formula & space group & system & method & remark & result \\
\hline
HfCuZn & No. 157 & - & r²SCAN & - & lattice constant a 6.748 Å; lattice constant c 3.562 Å \\
BaSrSn2N4 & I-4 & - & HSE06 & - & volume 18 Å³ per atom \\
Ag$_3$SiTe$_4$ & No. 31 & - & HSE06 & - & density of states within about 0.4 eV of the Fermi level 0.415 states/eV per atom \\
Ta$_2$NbP$_3$ & - & (10$\bar{1}$0) slab, approximately 10 Å in thickness, {11-20}-oriented with respect to the parent hexagonal axes & HISS+SOC & - & work function 4.1 eV \\
WTiMo2S8 & P3m1, no. 156 & Cr(Mo) defect (site 1 of 2), 1 in 6 & PBEsol & doubtful: it includes the strain energy of another functional's geometry & substitution energy 0.9 eV \\
(11$\bar{2}$0)-oriented RbNiBr$_3$ surface & No. 194 & thickness t = 14.5 Å & HSE06 & not the ground state & ionization potential 6.8 eV \\
LaAu5Ga2Sn & P4/mmm & Cu substituting for Ga, 1 in 8 & r²SCAN & - & substitution energy 0.7 eV \\
Y$_3$Ir$_7$B$_2$ & No. 12 & - & r²SCAN+SOC & - & density of states within about 0.4 eV of the Fermi level 0.708 states/eV per atom \\
Rb2Si2Se5 & C2/c & neutral Se vacancy (site 6 of 6), 36-atom cell & HSE06 & - & calculated widest gap near the Fermi level 3.392 eV; calculated gap between filled and empty levels 3.392 eV \\
TiIrCoAl & No. 99 & - & SOGGA & - & density of states within about 0.4 eV of the Fermi level 0.787 states/eV per atom \\
K2NiF4-type Ca$_2$SiO$_4$ & - & substitutional vanadium on the Si site, sublattice concentration 1/9 & PBEsol & - & substitution energy 1.4 eV \\
(1 1 0)-oriented Hf$_3$Au$_5$ surface & No. 123 & thickness t = 4.9 Å & r²SCAN+rVV10 & doubtful: it includes the strain energy of another functional's geometry & surface energy 1.6 J/m² \\
Ti$_4$Nb$_3$N$_7$ & No. 12 & neutral vacant N site (Va$_{N}$) (site 2 of 4), supercell of 42 atoms & r²SCAN & - & mean outward shift of the defect site's first shell of neighbours 0.032 Å; largest shift of a host atom 0.137 Å \\
LaRuPdSi$_2$ & No. 119 & substitutional Y on the La site (Y$_{La}$), sublattice concentration 1/9 & r²SCAN & - & lattice constant a 4.137 Å; lattice constant c 10.34 Å; mean distance from the doped site to its 16 nearest neighbours 3.233 Å; change in volume per atom -0.906 % \\
RuRh$_8$ & No. 139 & - & WC & doubtful: it includes the strain energy of another functional's geometry & energy of formation 0.0 eV per atom \\
HgGa$_4$As$_4$S & No. 8 & neutral vacant As site (Va$_{As}$) (site 4 of 4), supercell size: 30 atoms, reference: pure elements & LDA & doubtful: it includes the strain energy of another functional's geometry & defect formation energy 3.5 eV \\
Co$_4$PdAl$_5$ & No. 123 & - & BEEF-vdW & - & density of states within about 0.2 eV of the Fermi level 0.366 states/eV per atom \\
Au4AgIn3Bi2 & P3m1 & Sn substituting for Bi (11-fold site), 1 in 6 & SG4 & - & density of states within about 0.4 eV of the Fermi level 0.378 states/eV per atom \\
(0 0 1)-oriented Pt$_5$B$_2$ surface & No. 15 & thickness t = 11.4 Å & r²SCAN & - & density of states within about 0.2 eV of the Fermi level 0.437 states/eV per atom \\
MgYAu2Zn2 & P-3m1 & (11-20) surface, 8.9 Å film & r²SCAN+D3(BJ) & - & density of states within about 0.2 eV of the Fermi level 0.459 states/eV per atom \\
stannite Cu$_2$CdGeSe$_4$ & No. 121 & substitutional Fe on the Cu site (Fe$_{Cu}$), sublattice concentration 1/8 & TPSSh & doubtful: the moment doesn't fit the electron count, so bands are partly filled on this k-mesh & calculated gap between filled and empty levels 0.000 eV; net spin moment of the cell 3.25 μB; largest spin moment on one atom 2.938 μB \\
Y$_6$SbP$_2$S$_3$ & No. 12 & - & PBEsol & - & density of states within about 0.4 eV of the Fermi level 0.304 states/eV per atom; shear modulus (Hill average) 55.51 GPa; Young's modulus (Hill average) 137.7 GPa; Poisson's ratio (Hill average) 0.240 \\
Cr$_5$Te$_6$Se$_2$ & No. 12 & substitutional Co on the Cr site (Co$_{Cr}$) (next to 1 Cr, 1 Se and 5 Te), sublattice concentration 1/10 & HSE06 & - & net spin moment of the cell 25.89 μB; largest spin moment on one atom 3.429 μB \\
WTi$_2$SiC$_4$ & No. 6 & substitutional P on the C site (P$_{C}$) (next to 1 Si, 2 Ti and 1 W), sublattice concentration 1/16 & PET-OMat-S (machine-learned potential) & - & substitution energy 0.0 eV \\
MoMn$_2$Al & No. 225 & - & r²SCAN & doubtful & lattice constant a 6.141 Å; density 6.678 g/cm³; mean distance to the nearest neighbour 2.659 Å; shortest distance between two atoms 2.659 Å \\
(1 1 0)-oriented Sc$_2$Zr$_2$O$_7$ surface & No. 12 & thickness t = 5.3 Å & PBEsol & - & ionization potential 6.7 eV \\
Mn$_2$CoAl & No. 216 & substitutional Hg on the Al site (Hg$_{Al}$), sublattice concentration 1/8 & PBEsol & doubtful & substitution energy 3.0 eV \\
ZrAu6Ag & C2/m & - & r²SCAN & - & lattice constant a 9.197 Å; lattice constant b 4.167 Å; lattice constant c 8.443 Å \\
ZrSnS$_4$ & No. 31 & ultrathin sheet, 1 layer thick & HSE06 & - & ionization potential 7.3 eV \\
ZrGaSe & No. 129 & - & HSE06 & - & density of states within about 0.4 eV of the Fermi level 0.360 states/eV per atom \\
(1 0 0)-oriented Sn$_2$Si$_3$C$_2$Ge$_3$ surface & No. 119 & thickness t = 5.6 Å & vdW-DF3-opt1 & doubtful: it includes the strain energy of another functional's geometry & surface energy 1.2 J/m² \\
pyrite-type SiN$_2$ & - & - & HSEsol & - & onset of strong absorption (10 per μm) 7.654 eV; reflectance at 589 nm 14.07 %; refractive index at 589 nm 2.201; extinction coefficient at 589 nm 0.000; refractive index at 193 nm 2.541; extinction coefficient at 193 nm 0.000 \\